Computed values

Crystal	Space group	Functional	Modulus of rigidity [GPa]	Young's modulus (Y) [GPa]
TiVO4 (titanium vanadium oxide)	#10	r2SCAN+U	58	158
MgSc2WO4N2	P1	r²SCAN	90	232
Pt2MnGa	I4/mmm	r²SCAN	58	158
orthorhombic zinc tin nitride	#33	r2SCAN+rVV10	69	181
Ni3Mo7O20 (nickel molybdenum oxide)	#65	r2SCAN+U	96	250
Cu2FeRh3O7	P-1	r2SCAN+U	44	118
ThHf2Fe9	R-3m	r²SCAN	81	204
In4Os3TcO14	R-3m	r²SCAN	92	239
Ni6MnFe2Si3O16	R3m	r²SCAN	89	234
CsCeCdSe3 (cesium cerium cadmium selenide)	#63	r2SCAN+rVV10	15	38
Mg2Hf3Ta2N8H2	Fmmm	r²SCAN	156.2	383
Zr-Ti-Co compound ZrTi2Co	#63	r²SCAN	40	107